Computed values

LiCl·H2O [No. 63], O-site N (N(O)) by DD-RSH-CAM (remark: further charges may be stable) => transition level above valence band (+3/+1) 1.74 eV, transition level below conduction band (+3/+1) 7.50 eV, transition level above valence band (+1/0) 3.67 eV, transition level below conduction band (+1/0) 5.58 eV, transition level above valence band (0/-1) 4.90 eV, transition level below conduction band (0/-1) 4.34 eV
BaSi(PO4)2 [C2/m], interstitial Si by r2SCAN with HSE06 band edges => transition level above valence band (+4/+2) 2.51 eV, transition level below conduction band (+4/+2) 4.89 eV, transition level above valence band (+2/0) 3.53 eV, transition level below conduction band (+2/0) 3.87 eV, transition level above valence band (0/-1) 5.65 eV, transition level below conduction band (0/-1) 1.74 eV
MgSO4 [Cmcm], N on O's site, site 8g at 0.23 0.46 0.25 by r2SCAN with HSE06 band edges (remark: further charges may be stable) => transition level above valence band (0/-1) 3.08 eV, transition level below conduction band (0/-1) 4.70 eV
In6S7 [No. 11], S-site Br (Br(S)), site 2e at 0.56 0.25 0.59 by r2SCAN with HSE06 band edges => transition level above valence band (+1/0) 0.80 eV, transition level below conduction band (+1/0) 0.01 eV
chalcopyrite BeSiP2, Si-site Al (Al(Si)) by HSE06 => transition level above valence band (0/-1) 0.09 eV, transition level below conduction band (0/-1) 1.78 eV
InGaZnO4 [No. 10], Zn-H pair (Zn(Ga)–H(i)), an ordered alloy by PBE0 => transition level above valence band (+1/0) 0.50 eV
La2Si2O7 [C2/m], Cl on O's site, site 8j at 0.23 0.14 0.23 by r2SCAN with HSE06 band edges => transition level above valence band (+1/-1) 4.59 eV, transition level below conduction band (+1/-1) 1.63 eV
m-ZrO2, F interstitial defect (F(i)) by r2SCAN (remark: F_i(+1) can rearrange into a lower defect; the host may rearrange around F_i(0); F_i can rearrange into a lower defect) => transition level above valence band (+1/0) -0.06 eV
Rh2O3(II), O-site N (N(O)), site 8d at 0.15 0.11 0.39 by HSE06 => transition level above valence band (+1/0) 0.13 eV, transition level below conduction band (+1/0) 2.41 eV, transition level above valence band (0/-1) 0.72 eV, transition level below conduction band (0/-1) 1.82 eV
ZnV2O6 [Pbcn], O vacancy, site 8d at 0.08 0.12 0.6 by HSE06 (remark: further charges may be stable) => transition level above valence band (+2/+1) 2.15 eV, transition level below conduction band (+2/+1) 1.36 eV
LuBiO3 [No. 62], antisite Bi on the Lu sublattice (Bi(Lu)) by HSE06 (remark: further charges may be stable) => transition level above valence band (+2/0) 0.77 eV, transition level below conduction band (+2/0) 3.19 eV
Sr3B6O11F2 [P21], O vacancy, site 2a at 0.31 0.02 0.69 by HSE06 (remark: further charges may be stable) => transition level above valence band (+2/0) 3.61 eV, transition level below conduction band (+2/0) 3.63 eV